DFT results

| compound | symmetry | system | theory | result |
|---|---|---|---|---|
| Mg2CdZnO4 | I-42m | - | DD-RSH-CAM with spin-orbit coupling | calculated band gap 4.56 eV |
| Ti4Ni2P3 | Amm2 | interstitial N | DFT (PBEsol) | N–host binding energy for a single guest atom 0.38 eV; effective volume of one added nitrogen atom 5.6 Å3; N-induced change in net cell magnetic moment (one atom added) 0.00 μB |